r2SCAN run on CuBSeS (I212121) finished: K0 = 109 GPa
r2SCAN run on Ti5CuSb2 (I4/mcm) finished: K0 = 123 GPa